First-principles data

Zr4TiTe8 (space group C2/m) / hybrid DFT (HSE06) / computed band-gap energy: 0.00 eV
Rb2KMnO4 (space group Imm2) / r2SCAN+U / on-site magnetic moment m_Mn: 1.55 Bohr magnetons